AlTiN2 in P4/mmm, at 300 K by r2SCAN → cubic force at classical thermal amplitudes (% of harmonic) 12, percent 4-phonon contribution to τ⁻¹ of heat-carrying phonons 7, wave-like tunneling share of κ_L in percent 1
orthorhombic SiAs2, temperature: 300 K by r²SCAN+rVV10 → cubic force at classical thermal amplitudes (% of harmonic) 14, percent 4-phonon contribution to τ⁻¹ of heat-carrying phonons 7, wave-like tunneling share of κ_L in percent 0.00